crystal  space group  system  method  calculated smallest direct gap [eV]
Bi₅SbS₂Te₇  Cm  two-dimensional structure, 1-layer slab  r2SCAN+rVV10  1.216